First-principles data

HSE06 predicts that CdZn$_{3}$S$_{3}$Se (R3m) (strained +1.5% in shear between [0001] and [11-20]) (remark: without LO-TO splitting) has an ω$_{max}$(Γ) of 337 cm⁻¹.

MACE-MPA-0 (machine-learned potential) gives Pd3Ag (Pm-3m) (-0.75% biaxial strain in the (001) plane) (remark: without LO-TO splitting) an ω$_{max}$(Γ) of 184 cm⁻¹.

LDA gives LiO4Cl (I-42m) (remark: without LO-TO splitting) an ω$_{max}$(Γ) of 1052 cm⁻¹.

MEAM (force field) gives Pd4Ni (I4/mmm) (remark: without LO-TO splitting) an ω$_{max}$(Γ) of 227 cm⁻¹.

PET-OMat-S (machine-learned potential) gives Hf$_{2}$NiGa$_{3}$ (R-3m) (remark: without LO-TO splitting) an ω$_{max}$(Γ) of 298 cm⁻¹.

r2SCAN gives LuCoC$_{2}$ (Amm2) (strained +2.25% in shear between [001] and [010]) (remark: doubtful: the differences between the cells may be largely numerical noise or rounding; without LO-TO splitting) an ω$_{max}$(Γ) of 1331 cm⁻¹.

MACE-MPA-0 (machine-learned potential) predicts that B$_{4}$Al$_{3}$Sb$_{4}$As$_{3}$ (R3m) (remark: without LO-TO splitting) has an ω$_{max}$(Γ) of 483 cm⁻¹.

SevenNet-0 (machine-learned potential) predicts that MgTiPd$_{2}$ (Fm-3m) (lattice parameters set to MgHfPd$_{2}$ values) (remark: without LO-TO splitting) has an ω$_{max}$(Γ) of 216 cm⁻¹.

PBEsol predicts that CdCo$_{2}$P$_{2}$ (I4/mmm) (+0.75% isotropic strain within the (100) plane) (remark: without LO-TO splitting) has an ω$_{max}$(Γ) of 468 cm⁻¹.

HSE06 predicts that AgRhCuSi (F-43m) (remark: without LO-TO splitting) has an ω$_{max}$(Γ) of 232 cm⁻¹.

PET-OMAD-S (machine-learned potential) gives SrRuIrAs$_{2}$ (I-4m2) (remark: without LO-TO splitting) an ω$_{max}$(Γ) of 259 cm⁻¹.

MEAM (force field) gives FeSi-type PdAl (remark: without LO-TO splitting) an ω$_{max}$(Γ) of 311 cm⁻¹.